the sublimation 1/2 Cu2(C14H25N2O)2(s) → CuC14H25N2O(g) (C14H25N2O has SMILES COC(=NC1CCCCC1)[N-]C1CCCCC1) (P21/c phase, molecular solid, 2 formula units in each primitive cell) was studied in rev-vdW-DF2 (remark: this method missed its lab check on differences between like compounds; probably too high, as the crystal has no thermal expansion or disorder; a very soft mode may overstate the entropy and pressure), where its entropy of sublimation at 298 K and 1 bar equals 262 J/(mol K).